interstitial H near the interface of amorphous Al2O3 on monolayer WSe2, 0.4 Å into the monolayer WSe2 from interface 2, bonded to 1 O at charge +1, bonded to 1 Al at charge -1 by r²SCAN+rVV10 (remark: one site in one model; one charge is only metastable; a charge may be bound only by the small cell; its depth differs with its charge; the same calculation in HSE06 missed its lab check) -> transition level above valence band of monolayer WSe2 (+1/0) 2.13 eV
a W vacancy near the interface of h-BN on monolayer WSe2, 3.2 Å into the monolayer WSe2 from interface 2, at a site bonded to 6 Se by r²SCAN+rVV10 (remark: one site in one model; includes a wider rearrangement of the stack; the carrier is trapped on other atoms nearby; not converged with the cell's size; the same calculation in HSE06 missed its lab check) -> transition level above valence band of monolayer WSe2 (0/-1) 0.46 eV, transition level above valence band of monolayer WSe2 (-1/-2) 1.08 eV
a Se vacancy with added NH near the interface of amorphous HfO2 on monolayer WSe2, 1.6 Å into the monolayer WSe2 from interface 1 by HSE06+D3(BJ) (remark: one site in one model; one charge is only metastable; this method missed its lab check) -> transition level above valence band of monolayer WSe2 (0/-1) 1.93 eV